First-principles data

Formula	Case	Theory	Remark	Result
a-InGaZnO₄ obtained at a quenching rate of 270 K ps⁻¹	O atom (neighbours Ga at 1.84 Å (which has 4 O), Ga at 1.95 Å (5 O), In at 2.13 Å (5 O)), melt-quench model no. 3, without defects, 1 eV smearing, energy calibration from the experimental ZnO peak position	r2SCAN with a full core hole	not checked against measurements; a learned potential made the glass	peak cross-section of the O K-edge absorption (1st of 3 peaks) 1.04 Mb; peak cross-section of the O K-edge absorption (2nd of 3 peaks) 0.84 Mb; peak cross-section of the O K-edge absorption (3rd of 3 peaks) 0.41 Mb
amorphous Ga₂O₃	O atom (neighbours Ga at 1.86 Å (which has 5 O), Ga at 1.88 Å (4 O), Ga at 1.90 Å (5 O)), defect-free quenched model 4 in its rearranged, lower-energy state, convolved with a 1 eV broadening function, energy axis calibrated on the observed ZnO peak	LAK with a full core hole on r2SCAN geometries	not checked against measurements; a learned potential made the glass	peak cross-section of the O K-edge absorption (1st of 2 peaks) 1.31 Mb; peak cross-section of the O K-edge absorption (2nd of 2 peaks) 0.59 Mb